DFT results

[PBEsol] TaNbPt (P4/nmm, No. 129) (remark: without LO-TO splitting): highest zone-center phonon frequency = 252 cm-1
[r²SCAN+D3(BJ)] C5H10N2O2 (C2/c, No. 15): mean electron effective mass = 1.24 m_e
[PBEsol] sodium bismuth sulfide (I41/amd, No. 141), +0.5% strain applied along the [110] axis: lattice constant a = 5.630 Å, lattice constant c = 11.61 Å, density = 5.343 g/cm³, mean distance to the nearest neighbour = 2.801 Å, shortest distance from S to its first shell of neighbours = 2.796 Å, longest distance from S to its first shell of neighbours = 3.010 Å
[r2SCAN] ZnCdHg3S2Te3 (Pm, No. 6), +1% isotropic strain within the (001) plane: lattice constant a = 7.700 Å, lattice constant b = 4.429 Å, lattice constant c = 18.02 Å, density = 6.703 g/cm³, mean distance to the nearest neighbour = 2.621 Å, shortest distance from S to its first shell of neighbours = 2.321 Å